Calculated properties

We ran r2SCAN on LaSeO3F (P21/m) (remark: without LO-TO splitting) and found that its highest zone-center phonon is 845 cm-1. When AlInGa4P4Sb2 (C2, #5) is calculated with optB88-vdW, the theoretical band gap is 0.4 eV.